Calculated properties

Q: What does PBEsol ΔSCF on r2SCAN+rVV10 geometries give for an In atom (in C6H15InN; bonded to 2 C and N, and to O of the surface) of reacted (3-dimethylaminopropyl)dimethylindium (split into C6H15InN (on O) and CH3 (on In)) on bare amorphous InGaZnO4 (coverage 0.86 per nm²) (remark: its lab check passed, but had no case like this; one small patch, and a learned potential made the glass; other products may be lower)?
A: The indium 3d5/2 core-electron binding energy shift (ΔCEBE) from the same level in the substrate is 0.06 eV.

Task: estimate the PBEsol ΔSCF on r2SCAN+rVV10 geometries result for an In atom (bonded to O and 2 C) of gaseous isopropoxodimethylindium (InMe2(OiPr)) (isolated, in vacuum) (remark: its lab check passed, but lacked some of these elements).
Answer: In 3d5/2 BE shift (ref. In with 3 C neighbors in InMe3 gas) 0.18 eV

Q: What does RPBE ΔSCF on r2SCAN+rVV10 geometries give for an In atom (in CH3In; bonded to C, and to 3 Ru of the surface) of reacted InMe3 (split into CH3In (on Ru) and 2 × CH3 (on Ru)) on Ru(0001), with a quarter layer of O in hcp hollows (2×2) (coverage 0.99 per nm²) (remark: not checked against measurements; other products may be lower)?
A: The core-level In 3d5/2 binding-energy shift (relative to In bonded to 3 C in gaseous InMe3, after adding the adsorbate-free surface's work function) is -1.35 eV.

Q: What does PBEsol ΔSCF on r2SCAN+rVV10 geometries give for a surface In atom (bonded to 5 O, and to N of the adsorbate; 0.7 Å below the adsorbate-free surface's top heavy atom; one of 2 alike) beside the adsorbed product of the step SiMe3(NMe2) → SiMe3* + NMe2* on uncovered (111) face of In2O3 in its bixbyite form (surface coverage 0.56 nm⁻²) (remark: its lab check passed, but had no case like this; the product may have lower forms)?
A: The indium 3d5/2 core-electron binding energy shift (ΔCEBE) from the same level in the substrate is -0.26 eV.